Computed values

Task: estimate the DFT (r2SCAN) result for orthorhombic Au5InLa6 (#71).
Answer: per-atom electron population of the occupied La(5d) states 2.2, normalized first moment of the occupied La 5d projected density of states about EF -2.33 eV, per-atom electron population of the occupied La(4f) states 0.2, normalized first moment of the occupied La 4f projected density of states about EF -1.89 eV, per-atom electron population of the occupied Au(5d) states 9.6 and normalized first moment of the occupied Au 5d projected density of states about EF -4.86 eV